Calculations on a (11-20)-oriented wurtzite beryllium selenide surface (7.3 Å thick layer) with PBE yield an average distance from each atom to its closest neighbor of 2.178 Å, a slab thickness d between the centres of the outermost atoms of 5.716 Å and a minimum distance between any two atoms of 2.149 Å. Calculations on tetragonal Sr2ZrSnO6 [No. 123] with MACE-MPA-0 (machine-learned potential) yield an E_form of -2.9 eV per atom. With rSCAN, we obtain for a sheet of MgP2SnS6 an ionization potential of 6.0 eV. With LDA, we obtain for Br substituting for S (site 3 of 3) in In2Ga2S3Se [P3m1] (1 in 12) (remark: doubtful) a total magnetization of the cell of 0.085 Bohr magnetons and a largest single-site spin moment (m_max) of 0.005 Bohr magnetons. Calculations on rhombohedral Ga2AlInO6 [No. 146] with PBE (remark: doubtful: it includes the strain energy of another functional's geometry) yield a mixing energy relative to GaAlO3 and GaInO3 in the R-3 structure of 28.64 meV atom⁻¹. With PBE, we obtain for the point defect Sb_Ge in rhombohedral Ni4GeSi3 [No. 146] (1/4 substitution) (remark: doubtful: it includes the strain energy of another functional's geometry) a substitution energy of 1.4 eV. Calculations on a (11-20)-oriented hexagonal CaCdGeP2 surface [No. 186] (7.9 Å thick layer) with PBEsol yield a surface formation energy of 0.7 J/m2. Calculations on the neutral point defect V_Cu (site 3 of 3) in rhombohedral AuCuSn2 [No. 146] (24-atom supercell) with revPBE yield a near-Fermi-level density of states (DOS, window half-width ≈ 0.4 eV) of 0.373 states/eV per atom.